Simulation summary

gaseous BaCl, name: barium monochloride by ωB97M-V without VV10//ωB97X-D3(BJ) => permanent electric dipole moment 4.39 D
gaseous RhH(CH3O)Cl(CO)2 by ωB97X-D3(BJ) => magnitude of the dipole moment 3.94 D
gaseous GaCl(OH2), name: aquachlorogallium by ωB97M-V without VV10//ωB97X-D3(BJ) => permanent electric dipole moment 3.29 D
gaseous ZnMe(hmds), hmds: bis(trimethylsilyl)amido by PBE0-D3(BJ) => total dipole moment 0.56 D, energy of the highest occupied molecular orbital -6.67 eV, computed E$_{gap}$ (HOMO-LUMO) 6.21 eV, zero-point vibrational energy 692.6 kJ mol⁻¹, standard molar entropy at 298 K 604 J/(mol K), wavenumber of the strongest IR-active mode in the harmonic approximation 1008 cm^-1
an isolated pair of neutral Ne and Re atoms, lowest electronic state found, positive if the Re end is positive by scalar-relativistic r²SCAN => net electric dipole at a pair distance of 0.25 Å 0.16 D, net electric dipole at a pair distance of 0.3 Å 1.21 D, net electric dipole at a pair distance of 0.35 Å 1.06 D, net electric dipole at a pair distance of 0.4 Å 0.77 D, net electric dipole at a pair distance of 0.45 Å 0.15 D, net electric dipole at a pair distance of 0.5 Å -0.76 D
gaseous GaMe3(C2H4), name: (ethylene)trimethylgallium by ωB97M-V without VV10//ωB97X-D3(BJ) => permanent electric dipole moment 1.69 D
gaseous CrO2Br2, name: dibromodioxochromium by ωB97M-V without VV10//ωB97X-D3(BJ) => permanent electric dipole moment 0.78 D
Mn–Sn pair (neutral atoms, isolated), lowest-energy state found, μ > 0 for Sn(δ+) polarity by scalar-relativistic r²SCAN => net electric dipole at a pair distance of 0.7 Å 1.20 D, net electric dipole at a pair distance of 0.8 Å 1.68 D, net electric dipole at a pair distance of 0.9 Å -2.01 D, net electric dipole at a pair distance of 1 Å 0.73 D, net electric dipole at a pair distance of 1.1 Å -0.90 D, net electric dipole at a pair distance of 1.2 Å -1.72 D
gaseous Ga(NEt2)3, name: tris(diethylamido)gallium by ωB97M-V without VV10//ωB97X-D3(BJ) => permanent electric dipole moment 0.37 D
gaseous SeCl(OiPr) by PBE0-D3(BJ) => total dipole moment 2.26 D, energy of the highest occupied molecular orbital -6.58 eV, computed E$_{gap}$ (HOMO-LUMO) 4.68 eV, zero-point vibrational energy 261.3 kJ mol⁻¹, standard molar entropy at 298 K 383 J/(mol K), wavenumber of the strongest IR-active mode in the harmonic approximation 951 cm^-1
gaseous isoprene, name: 2-methyl-1,3-butadiene by ωB97M-V without VV10//ωB97X-D3(BJ) => permanent electric dipole moment 0.28 D, α$_{iso}$ (static, electronic) 10.2 Å3
gaseous ZnHEt by PBE0-D3(BJ) => total dipole moment 0.60 D, energy of the highest occupied molecular orbital -7.08 eV, computed E$_{gap}$ (HOMO-LUMO) 6.60 eV, zero-point vibrational energy 185.5 kJ mol⁻¹, standard molar entropy at 298 K 297 J/(mol K), wavenumber of the strongest IR-active mode in the harmonic approximation 1926 cm^-1
Ne–Y pair (neutral atoms, isolated), lowest-energy state found, μ > 0 for Y(δ+) polarity by scalar-relativistic r²SCAN => net electric dipole at a pair distance of 0.2 Å 0.07 D, net electric dipole at a pair distance of 0.25 Å 0.39 D, net electric dipole at a pair distance of 0.3 Å 2.74 D, net electric dipole at a pair distance of 0.35 Å 3.15 D, net electric dipole at a pair distance of 0.4 Å 3.43 D, net electric dipole at a pair distance of 0.45 Å 3.52 D
C–Ca pair (neutral atoms, isolated), lowest-energy state found, μ > 0 for Ca(δ+) polarity by scalar-relativistic r²SCAN => net electric dipole at a pair distance of 0.35 Å 2.28 D, net electric dipole at a pair distance of 0.4 Å 1.57 D, net electric dipole at a pair distance of 0.45 Å 0.77 D, net electric dipole at a pair distance of 0.5 Å 0.04 D, net electric dipole at a pair distance of 0.6 Å -0.15 D, net electric dipole at a pair distance of 0.7 Å 0.79 D
Ba–Hg pair (neutral atoms, isolated), lowest-energy state found, μ > 0 for Hg(δ+) polarity by scalar-relativistic r²SCAN => net electric dipole at a pair distance of 1.5 Å -7.41 D, net electric dipole at a pair distance of 1.6 Å -7.75 D, net electric dipole at a pair distance of 1.8 Å -8.13 D, net electric dipole at a pair distance of 2 Å -8.30 D, net electric dipole at a pair distance of 2.2 Å -8.36 D, net electric dipole at a pair distance of 2.4 Å -1.61 D
gaseous Si(NEt2)(OMe)2, name: (diethylamido)dimethoxosilicon by ωB97M-V without VV10//ωB97X-D3(BJ) => permanent electric dipole moment 1.20 D
Sr–Pd pair (neutral atoms, isolated), lowest-energy state found, μ > 0 for Pd(δ+) polarity by scalar-relativistic r²SCAN => net electric dipole at a pair distance of 0.7 Å -4.71 D, net electric dipole at a pair distance of 0.8 Å -3.15 D, net electric dipole at a pair distance of 0.9 Å -3.17 D, net electric dipole at a pair distance of 1 Å -3.77 D, net electric dipole at a pair distance of 1.1 Å -4.35 D, net electric dipole at a pair distance of 1.2 Å -4.74 D
gaseous CuCp2 by PBE0-D3(BJ) => total dipole moment 0.00 D, energy of the highest occupied molecular orbital -5.58 eV, computed E$_{gap}$ (HOMO-LUMO) 2.68 eV, zero-point vibrational energy 434.2 kJ mol⁻¹, standard molar entropy at 298 K 433 J/(mol K), wavenumber of the strongest IR-active mode in the harmonic approximation 749 cm^-1
gaseous Ti(C10H18P3)2 (C10H18P3 has SMILES CC(C)(C)c1p[p-]c(C(C)(C)C)p1), from the crystal with space group C2221, 2 formula units per primitive cell, an ordered model of a disordered crystal by rev-vdW-DF2 => dipole moment magnitude 2.26 D, average Ti-P bond distance 2.543 angstrom, average Ti-C bond distance 2.407 angstrom
gaseous Ga(OiPr) by PBE0-D3(BJ) => total dipole moment 0.63 D, energy of the highest occupied molecular orbital -7.05 eV, computed E$_{gap}$ (HOMO-LUMO) 6.07 eV, zero-point vibrational energy 254.8 kJ mol⁻¹, standard molar entropy at 298 K 352 J/(mol K), wavenumber of the strongest IR-active mode in the harmonic approximation 1200 cm^-1
gaseous Ti(SMe)4 by PBE0-D3(BJ) => total dipole moment 0.85 D, energy of the highest occupied molecular orbital -6.94 eV, computed E$_{gap}$ (HOMO-LUMO) 4.52 eV, zero-point vibrational energy 409.5 kJ mol⁻¹, standard molar entropy at 298 K 563 J/(mol K), wavenumber of the strongest IR-active mode in the harmonic approximation 449 cm^-1
gaseous BrF4, name: bromine tetrafluoride by ωB97M-V without VV10//ωB97X-D3(BJ) => permanent electric dipole moment 1.10 D
gaseous FeCpI(CO)2 by PBE0-D3(BJ) => total dipole moment 5.32 D, energy of the highest occupied molecular orbital -6.31 eV, computed E$_{gap}$ (HOMO-LUMO) 4.51 eV, zero-point vibrational energy 274.1 kJ mol⁻¹, standard molar entropy at 298 K 439 J/(mol K), wavenumber of the strongest IR-active mode in the harmonic approximation 2122 cm^-1
gaseous [In(tBu)3]2 by PBE0-D3(BJ) => total dipole moment 0.12 D, energy of the highest occupied molecular orbital -5.93 eV, computed E$_{gap}$ (HOMO-LUMO) 5.22 eV, zero-point vibrational energy 1896.9 kJ mol⁻¹, standard molar entropy at 298 K 989 J/(mol K), wavenumber of the strongest IR-active mode in the harmonic approximation 2981 cm^-1
gaseous InMeCl2, name: dichloro(methyl)indium by ωB97M-V without VV10//ωB97X-D3(BJ) => permanent electric dipole moment 3.61 D
gaseous GaMe(PH3), name: methyl(phosphine)gallium by ωB97M-V without VV10//ωB97X-D3(BJ) => permanent electric dipole moment 1.85 D
gaseous SeI by PBE0-D3(BJ) (remark: spin-orbit coupling is treated only roughly) => total dipole moment 0.40 D, energy of the highest occupied molecular orbital -6.52 eV, computed E$_{gap}$ (HOMO-LUMO) 2.12 eV, zero-point vibrational energy 1.7 kJ mol⁻¹, standard molar entropy at 298 K 264 J/(mol K), wavenumber of the strongest IR-active mode in the harmonic approximation 281 cm^-1
Zn–Xe pair (neutral atoms, isolated), lowest-energy state found, μ > 0 for Xe(δ+) polarity by scalar-relativistic r²SCAN => net electric dipole at a pair distance of 3.5 Å 0.57 D, net electric dipole at a pair distance of 3.75 Å 0.34 D
gaseous La(NCO)3 by PBE0-D3(BJ) => total dipole moment 4.69 D, energy of the highest occupied molecular orbital -8.40 eV, computed E$_{gap}$ (HOMO-LUMO) 5.95 eV, zero-point vibrational energy 100.0 kJ mol⁻¹, standard molar entropy at 298 K 467 J/(mol K), wavenumber of the strongest IR-active mode in the harmonic approximation 2298 cm^-1
gaseous Rh(CH2CHCHCH2)(NH2NH) by ωB97X-D3(BJ) => magnitude of the dipole moment 2.40 D
gaseous [InMe]2 by PBE0-D3(BJ) => total dipole moment 0.00 D, energy of the highest occupied molecular orbital -4.95 eV, computed E$_{gap}$ (HOMO-LUMO) 2.70 eV, zero-point vibrational energy 180.3 kJ mol⁻¹, standard molar entropy at 298 K 400 J/(mol K), wavenumber of the strongest IR-active mode in the harmonic approximation 449 cm^-1
gaseous IrCp(CO)(PMe3) by PBE0-D3(BJ) => total dipole moment 3.95 D, energy of the highest occupied molecular orbital -5.08 eV, computed E$_{gap}$ (HOMO-LUMO) 4.71 eV, zero-point vibrational energy 546.2 kJ mol⁻¹, standard molar entropy at 298 K 509 J/(mol K), wavenumber of the strongest IR-active mode in the harmonic approximation 2035 cm^-1